Calculated properties

Compound; Symmetry; Theory; Remark; ΔE_mix vs. I-42m LiCuGa2S4 and I-42m LiAgGa2S4 [meV per atom]
Li2CuAgGa4S8; Amm2, No. 38; PBE+D3(BJ); doubtful: it includes the strain energy of another functional's geometry; 5.380